Simulation summary

With mTASK, we obtain for tetragonal Ti3Nb2CN4 (space group I4mm, #107) a density of states within about 0.4 eV of the Fermi level of 0.350 states/eV per atom.

With r2SCAN meta-GGA, we obtain for a neutral aluminum-on-zirconium antisite in tetragonal ZrTa2Al4 (space group I4/mmm, #139) (calculated in a cell of 28 atoms) a density of states within about 0.4 eV of the Fermi level of 0.397 states/eV per atom.

With DFT-LDA, we obtain for Sc2Zr2Fe2SiGe3 (space group Cm) a density of states within about 0.4 eV of the Fermi level of 0.728 states/eV per atom.

Calculations on Sr2Zn2InGa5 (space group C2) with r2SCAN meta-GGA yield a density of states within about 0.4 eV of the Fermi level of 0.305 states/eV per atom and an energy of mixing from SrZnIn3 and SrZnGa3 in the I4mm structure of 9.268 meV/atom.